Computed values

1. ordered CdSnSb1.5P0.5 (space group C2): the RPA on a reaction (on r2SCAN's orbitals) random-phase approximation (RPA) energy cost of separating out solid Cd 0.08 eV per Cd atom